Calculated properties

optB86b-vdW predicts that the (110) surface of Al (space group I4/mmm) (10.0 Å film) (remark: doubtful) has a density of states N(E) averaged over approximately EF ± 0.2 eV of 0.413 states/eV per atom.
HSE06 gives a (100)-oriented film of CaAgCuSi2 (about 8 Å thick, with Zn for the outermost Ag) a density of states N(E) averaged over approximately EF ± 0.2 eV of 0.292 states/eV per atom.
r²SCAN+SOC gives the PdPtGe(100) surface (space group P4/nmm) (3.8 Å film) (remark: doubtful) a density of states N(E) averaged over approximately EF ± 0.2 eV of 0.369 states/eV per atom.
r2SCAN predicts that the (110) surface of CuAl5 (space group Pmmm) (9.0 Å film) (remark: doubtful) has a density of states N(E) averaged over approximately EF ± 0.2 eV of 0.445 states/eV per atom.
PBEsol predicts that HfZrSi2 (space group P4/mmm) has a density of states N(E) averaged over approximately EF ± 0.2 eV of 0.239 states/eV per atom and an average electron speed at the Fermi level of 3.850 10⁵ m/s.
r²SCAN+SOC gives the Ta2VRu5(100) surface (space group Pbam) (8.0 Å film) a density of states N(E) averaged over approximately EF ± 0.2 eV of 0.775 states/eV per atom.
LDA gives the Ti6SnSb2(10-10) surface (space group P-62m) (12.4 Å film) a density of states N(E) averaged over approximately EF ± 0.2 eV of 1.270 states/eV per atom.
LDA predicts that an isolated sheet of SnGeTe3 (space group P-31m) (3 layers) has a density of states N(E) averaged over approximately EF ± 0.2 eV of 0.387 states/eV per atom.
LDA predicts that MgAgBi (space group P4/nmm) has a density of states N(E) averaged over approximately EF ± 0.2 eV of 0.207 states/eV per atom.
rev-vdW-DF2 gives Pt5Al (space group P4/mmm) a density of states N(E) averaged over approximately EF ± 0.2 eV of 1.138 states/eV per atom.
WC gives W3MoC4 (space group Imm2) a density of states N(E) averaged over approximately EF ± 0.2 eV of 0.167 states/eV per atom.
WC predicts that Hf4RhCu (space group P4/mmm) has a density of states N(E) averaged over approximately EF ± 0.2 eV of 0.597 states/eV per atom.
TASK gives the NdRu2Ge2(100) surface (space group I4/mmm) (4.2 Å film) a density of states N(E) averaged over approximately EF ± 0.2 eV of 0.955 states/eV per atom.
HSE06 predicts that the Ta3Al(001) surface (space group Cmcm) (4.7 Å film) has a density of states N(E) averaged over approximately EF ± 0.2 eV of 0.879 states/eV per atom.
PBEsol predicts that the W3Cr2(101) surface (space group P4/mmm) (11.9 Å film) has a density of states N(E) averaged over approximately EF ± 0.2 eV of 0.794 states/eV per atom, a spin polarization near EF of 1.05 % and a largest local magnetic moment (spin contribution) of 2.080 Bohr magnetons.
r²SCAN+SOC gives the In3Ga2Sn2(100) surface (space group C2/m) (10.2 Å film) a density of states N(E) averaged over approximately EF ± 0.2 eV of 0.509 states/eV per atom.
LDA predicts that a (101)-oriented film of Ti3MoCo2 (about 9 Å thick ({310} on the underlying cubic axes), with Ir for the outermost Co) has a density of states N(E) averaged over approximately EF ± 0.2 eV of 1.184 states/eV per atom and a largest local magnetic moment (spin contribution) of 0.001 Bohr magnetons.
r2SCAN predicts that the (110) surface of CaLa2Zn (space group P4mm) (5.2 Å film) has a density of states N(E) averaged over approximately EF ± 0.2 eV of 1.165 states/eV per atom.
HSE06 gives the (001) surface of Co4Ni5 (space group I4/mmm) (6.9 Å film) (remark: doubtful: the run may have ended in a false, metastable or unconverged electronic or spin state) a density of states N(E) averaged over approximately EF ± 0.2 eV of 0.228 states/eV per atom, a spin polarization near EF of 15.82 % and a largest local magnetic moment (spin contribution) of 2.306 Bohr magnetons.
LDA predicts that a (111) film of Ti6In2N (about 10 Å thick (on the ordered crystal's own axes)) has a density of states N(E) averaged over approximately EF ± 0.2 eV of 1.490 states/eV per atom.
HISS gives the AgCuAl4(11-20) surface (space group P3m1) (8.5 Å film) (remark: doubtful) a density of states N(E) averaged over approximately EF ± 0.2 eV of 0.235 states/eV per atom.
r²SCAN+SOC gives the (110) surface of Zr2NbPd (space group P4/mmm) (7.1 Å film) a density of states N(E) averaged over approximately EF ± 0.2 eV of 1.511 states/eV per atom.
HSEsol gives the Hf3TiPd2(110) surface (space group P4mm) (9.1 Å film) a density of states N(E) averaged over approximately EF ± 0.2 eV of 0.468 states/eV per atom.
r2SCAN gives the TaVN(11-20) surface (space group P3m1) (4.5 Å film) a density of states N(E) averaged over approximately EF ± 0.2 eV of 0.559 states/eV per atom.
PBEsol predicts that the (11-20) surface of PtPdSi4 (space group R-3m) (8.2 Å film) has a density of states N(E) averaged over approximately EF ± 0.2 eV of 0.228 states/eV per atom.
HISS gives Ti3Mo3Al2 (space group R32) a density of states N(E) averaged over approximately EF ± 0.2 eV of 0.578 states/eV per atom.
HSE06 gives Co3Pt2NiSi3 (space group P3m1) a density of states N(E) averaged over approximately EF ± 0.2 eV of 0.266 states/eV per atom.
LDA predicts that the Mg3Pd(11-20) surface (space group P63/mmc) (9.2 Å film) (remark: doubtful) has a density of states N(E) averaged over approximately EF ± 0.2 eV of 0.509 states/eV per atom.
PBEsol predicts that the BaRuRhP2(100) surface (space group I-4m2) (5.9 Å film) has a density of states N(E) averaged over approximately EF ± 0.2 eV of 0.738 states/eV per atom.
HSE03 predicts that the fcc iridium(311) surface (space group Fm-3m) (6.9 Å film) has a density of states N(E) averaged over approximately EF ± 0.2 eV of 0.982 states/eV per atom.
BLYP predicts that a (110)-oriented film of Ti3W2Zn (about 9 Å thick, with Hf for the outermost Ti) has a density of states N(E) averaged over approximately EF ± 0.2 eV of 1.051 states/eV per atom.
LDA predicts that Sc2Ti2Ge2N (space group I4/mmm) has a density of states N(E) averaged over approximately EF ± 0.2 eV of 0.784 states/eV per atom.